Formula; Symmetry; Theory; Density of electronic states g(E) within roughly 0.4 eV on either side of the Fermi level [states/eV per atom]
Ru2Ni2Cu3Al7; P4mm; DFT-r2SCAN; 0.278